First-principles data

MgZr2TiBi2 (Immm), (100) surface, 8.3 Å film | GGA-PBE | ⟨d_NN⟩ 2.977 Å | film thickness measured between the outermost atomic centers 7.265 Å | closest atom–atom distance 2.851 Å
Ni3In2Sb2, (001) film, about 10 Å thick (on the ordered crystal's own axes), with Au for the outermost Ni | GGA-PBE | ⟨d_NN⟩ 2.639 Å | thickness d from the bottommost to the topmost atom 8.687 Å | substituent–host NN distance in the slab 2.713 Å
α-Ga2O3(10-11) surface, film 6.2 angstroms in thickness | GGA-PBEsol | ⟨d_NN⟩ 1.881 Å | film thickness measured between the outermost atomic centers 4.458 Å | closest atom–atom distance 1.845 Å
wurtzite CdO(11-20) surface, film 7.3 angstroms in thickness | r²SCAN | ⟨d_NN⟩ 2.144 Å | film thickness measured between the outermost atomic centers 5.567 Å | closest atom–atom distance 2.119 Å
B31 RhGe(001) surface, film 13.0 angstroms in thickness | GGA-PBE | ⟨d_NN⟩ 2.472 Å | film thickness measured between the outermost atomic centers 11.69 Å | closest atom–atom distance 2.450 Å
zinc-blende GaSb(110) surface, film 6.6 angstroms in thickness | GGA-PBE | ⟨d_NN⟩ 2.687 Å | film thickness measured between the outermost atomic centers 4.915 Å | closest atom–atom distance 2.674 Å
rhombohedral Al4C3(10-11) surface, film 5.8 angstroms in thickness | GGA-PBE | ⟨d_NN⟩ 1.938 Å | film thickness measured between the outermost atomic centers 4.052 Å | closest atom–atom distance 1.875 Å
hexagonal CdTe(10-10) surface, film 15.9 angstroms in thickness | GGA-PBEsol | ⟨d_NN⟩ 2.779 Å | film thickness measured between the outermost atomic centers 13.79 Å | closest atom–atom distance 2.702 Å
ZrO2 (P42/nmc), (100) surface, 5.4 Å film | GGA-PBE | ⟨d_NN⟩ 2.062 Å | film thickness measured between the outermost atomic centers 4.007 Å | closest atom–atom distance 2.022 Å
NbWSi4 (C2/m), (100) surface, 16.1 Å film | GGA-PBE | ⟨d_NN⟩ 2.601 Å | film thickness measured between the outermost atomic centers 14.47 Å | closest atom–atom distance 2.542 Å
FeCo2Ni (P4/mmm), (110) surface, 5.2 Å film | GGA-PBEsol | ⟨d_NN⟩ 2.411 Å | film thickness measured between the outermost atomic centers 3.616 Å | closest atom–atom distance 2.395 Å
mackinawite (FeS) (P4/nmm), 2D sheet, 5 ML | rVV10 (remark: doubtful) | ⟨d_NN⟩ 2.184 Å | thickness d from the bottommost to the topmost atom 22.60 Å | mean interlayer d-spacing 5.034 Å
Ti5CN4(010) surface (Immm), film 6.4 angstroms in thickness | GGA-PBE | ⟨d_NN⟩ 2.069 Å | film thickness measured between the outermost atomic centers 4.397 Å | closest atom–atom distance 1.991 Å
Ti2PtAu(110) surface (P4/mmm), film 8.0 angstroms in thickness | GGA-PBEsol | ⟨d_NN⟩ 2.684 Å | film thickness measured between the outermost atomic centers 6.124 Å | closest atom–atom distance 2.610 Å
PdPb4(110) surface (Ccce), film 11.8 angstroms in thickness | GGA-PBEsol | ⟨d_NN⟩ 2.796 Å | film thickness measured between the outermost atomic centers 10.67 Å | closest atom–atom distance 2.761 Å
IrCoGe2(100) surface (P21), film 4.7 angstroms in thickness | GGA-PBEsol | ⟨d_NN⟩ 2.394 Å | film thickness measured between the outermost atomic centers 3.044 Å | closest atom–atom distance 2.350 Å